First-principles data

r2SCAN predicts that Mg6CdIn [P-6m2] has a lowest principal resistivity ρ_min at 300 K (phonon scattering only) of 8.61 micro-ohm cm. HSE06 gives CuNbS2 [P63mc] a calculated minimum direct energy gap of 1.66 eV, a D_calc of 5.61 g/cc and a decomposition energy ΔE_d (compound minus competing phases) of 6 meV atom⁻¹. HSE06 predicts that PbTiO3 [Amm2] has a calculated VBM–CBM gap of 3.2 eV. r2SCAN, averaged at 300 K gives Ac2ZnGeO6 [Fm-3m] a mean hole effective mass m_h* of 1.17 m_e. r2SCAN gives TaNb2MoCo2 [Fmm2] a mean atomic volume of 15 Å3/atom. r2SCAN+rVV10 predicts that BaHSI [R3m] has a static relative permittivity of 6. a learned potential, quasi-harmonic to first order, on a structure that the potential relaxed and DFT didn't gives Mg2Pd5ZnB2 [P4/mbm] a linear thermal expansion coefficient α_c at 300 K calculated with a machine learning interatomic potential of 5.0 10⁻⁶/K. PBEsol predicts that TiRh2As [Fm-3m] has a mean atomic volume of 14 Å3/atom.